otherwise H-covered Si(001)-2×1, band of the antisymmetric deformation of SiH3 bonded to Ge (2 modes per cell) at the reacting site after the step SiH3Cl(g) → SiH3* + Cl* (at the two atoms of one dimer (bare Ge and bare Ge)), 2.4 nm² cell; rev-vdW-DF2 (remark: the product may have lower forms); harmonic vibrational frequency (intensity-weighted average) 906 cm^-1